Simulation summary

Crystal & Symmetry & Case & Theory & Remark & Result \\
\hline
H-saturated Ge(100)-2×1 (two H per dimer, one on each Ge) & - & band of the bend of GeH bonded to three Ge (16 modes per cell), 1.3 nm² surface cell & rev-vdW-DF2 & - & intensity-weighted mean harmonic frequency 520 cm⁻¹ \\
hydroxylated α-Al2O3(1-102), with 4.1 terminal OH and 4.1 bridging OH per nm² & - & band of the bend of OH bonded to three Al (the lower in wavenumber of 2 such; 5 modes per cell), 1.2 nm² cell & r2SCAN+rVV10 & such values missed their lab check in r2SCAN+rVV10 & intensity-weighted mean harmonic frequency 1109 cm⁻¹; harmonic vibrational frequency upon H-to-D isotopic substitution 804 cm⁻¹ \\
gaseous Zr(OH) & - & name: hydroxozirconium & ωB97X-D3(BJ) & - & harmonic wave number ν̃ of vibration 1 of 4 in order of increasing energy 265 cm⁻¹; harmonic wave number ν̃ of vibration 2 of 4 in order of increasing energy 284 cm⁻¹; harmonic wave number ν̃ of vibration 3 of 4 in order of increasing energy 755 cm⁻¹; harmonic wave number ν̃ of vibration 4 of 4 in order of increasing energy 3995 cm⁻¹ \\
dried amorphous SiO2 slab with a free OH coverage of 1.4 per nm² and strained Si exposed at the surface & - & band of the antisymmetric Si-O stretch of O bonded to two Si (one mode per cell) at the reacting site after the step O-H* + SiMe3(NMe2) → O-SiMe3* + HNMe2, 1.5 nm² surface cell & rev-vdW-DF2 & such values missed their lab check in r2SCAN+rVV10; one small patch, and a learned potential made the glass; the product may have lower forms & ν̃_harm 1104 cm⁻¹ \\
gaseous BO2 & - & name: boron dioxide & ωB97X-D3(BJ) & - & harmonic wave number ν̃ of vibration 1 of 4 in order of increasing energy 421 cm⁻¹; harmonic wave number ν̃ of vibration 2 of 4 in order of increasing energy 510 cm⁻¹; harmonic wave number ν̃ of vibration 3 of 4 in order of increasing energy 1085 cm⁻¹; harmonic wave number ν̃ of vibration 4 of 4 in order of increasing energy 1101 cm⁻¹ \\
OH-terminated monoclinic HfO2(001) (7.6 bridging OH nm⁻²) & - & band of the skeletal bend at Hf bonded to three Cl and three O (mixed with the bend of OH bonded to three Hf; antisymmetric Hf-O stretch of O bonded to three Hf; one mode per cell) at the reacting site after the step O-H* + HfCl4 → O-HfCl3* + HCl, 1.1 nm² surface cell & DFT (PBEsol) & such values missed their lab check in r2SCAN+rVV10; the product may have lower forms; less sure, as it couples to atoms that were held & ν̃_harm 549 cm⁻¹ \\
gaseous InCl2Br & - & name: bromodichloroindium & ωB97X-D3(BJ) & - & harmonic wave number ν̃ of vibration 1 of 6 in order of increasing energy 76 cm⁻¹; harmonic wave number ν̃ of vibration 2 of 6 in order of increasing energy 90 cm⁻¹; harmonic wave number ν̃ of vibration 3 of 6 in order of increasing energy 97 cm⁻¹; harmonic wave number ν̃ of vibration 4 of 6 in order of increasing energy 275 cm⁻¹; harmonic wave number ν̃ of vibration 5 of 6 in order of increasing energy 389 cm⁻¹; harmonic wave number ν̃ of vibration 6 of 6 in order of increasing energy 411 cm⁻¹ \\
H-saturated Si(100)-2×1 (two H per dimer, one on each Si) & - & band of the Si-H stretch of SiH bonded to three Si (one mode per cell) at the reacting site after the step Si-H* + HfBr4 → Si-HfBr3* + HBr, 1.2 nm² surface cell & DFT (PBEsol) & the product may have lower forms & ν̃_harm 2098 cm⁻¹ \\
β-Ga2O3 & No. 12 & C-Be pair (CO–BeGa), charge +3, at a 6-fold site of Ga and a 4-fold site of O, C1 but nearly Cs symmetry, local vibrational mode: the 2nd highest of 3 & RPBE at r2SCAN's lattice & its lab check passed, but had no case like this & ν_harm 1228 cm⁻¹ \\
clean (0001) surface of ruthenium & - & band of the Ru-B stretch of B bonded to two Cl and three Ru (mixed with the skeletal bend at B bonded to two Cl and three Ru; one mode per cell) at the reacting site after the step BCl3 → BCl2* + Cl*, 1.0 nm² surface cell & rev-vdW-DF2 & such values missed their lab check in r2SCAN+rVV10; the product may have lower forms & ν̃_harm 400 cm⁻¹ \\
4H-SiC & P63mc & S on C's site next to interstitial H, 4H polytype, charge +1, Cs symmetry, local vibrational mode: the 2nd highest of 3 & PBEsol at r2SCAN's lattice & - & ν_harm 1385 cm⁻¹ \\
MgO & - & F-B pair (FO–BMg), charge +1, Cs symmetry, local vibrational mode: the 3rd highest of 3 & HSE06 at r2SCAN's lattice & its lab check passed, but had no case like this & ν_harm 799 cm⁻¹ \\